We ran RPBE ΔSCF on r2SCAN+rVV10 geometries on a surface Ru atom (bonded to 9 Ru, and to 2 Si of the adsorbate; 0.1 Å above the adsorbate-free surface's top heavy atom) beside reacted Si2Cl6 (split into ClSi (on Ru), 3 × Cl (on Ru) and Cl2Si (on Ru)) on clean Ru(0001) surface (at a coverage of 0.99/nm²) (remark: its lab check passed, but had no case like this; other products may be lower) and found that its EB(Ru 3d5/2) (EF = 0, calibrated to one experimental line) is 279.70 eV and its Ru 3d5/2 chemical shift referenced to the substrate's own Ru 3d5/2 line is -0.29 eV.
When a surface Ru atom (bonded to 6 Al and 4 Ru, and to Ge and Cl of the adsorbate; 0.2 Å above the adsorbate-free surface's top heavy atom) beside reacted GeCl4 (split into ClGe (on Ru) and 3 × Cl (on Al and Ru)) on bare RuAl(110) (coverage 1.00 per nm²) is calculated with PBEsol ΔSCF on r2SCAN+rVV10 geometries (remark: its lab check passed, but had no case like this; its calibration, in a metal, may not carry over; other products may be lower), the EB(Ru 3d5/2) (EF = 0, calibrated to one experimental line) is 278.98 eV.